* Ba2SrZrTi2O9 (Cmmm, orthorhombic): PBE (remark: doubtful) mean Zr-site bond distance (CN = 6) 2.082 angstrom
* ZrSSe (C2, monoclinic): r²SCAN mean Zr-site bond distance (CN = 6) 2.636 angstrom
* ZrSnS2Se2 (Pm, monoclinic): PBE+D3(BJ) mean Zr-site bond distance (CN = 6) 2.643 angstrom
* MgZrTa2O8 (P2): PBEsol mean Zr-site bond distance (CN = 6) 2.093 angstrom
* ordered Hf0.5Zr0.5S2 (P2/m, monoclinic): PBE+D3(BJ) mean Zr-site bond distance (CN = 6) 2.556 angstrom
* ZrGeO4 (P21/c): PBE mean Zr-site bond distance (CN = 6) 2.106 angstrom
* HfZr2SiO8 (Pm, monoclinic): r²SCAN mean Zr-site bond distance (CN = 6) 2.091 angstrom
* ZrGe2SiO8 (C2/m, monoclinic): LDA mean Zr-site bond distance (CN = 6) 2.054 angstrom
* W3ZrO8 (P2/m, monoclinic): PBE mean Zr-site bond distance (CN = 6) 2.138 angstrom
* ZrWO5 (Pm, monoclinic): r²SCAN mean Zr-site bond distance (CN = 6) 2.142 angstrom
* ZrWS2Se2 (Pm, monoclinic): PBE+D3(BJ) mean Zr-site bond distance (CN = 6) 2.617 angstrom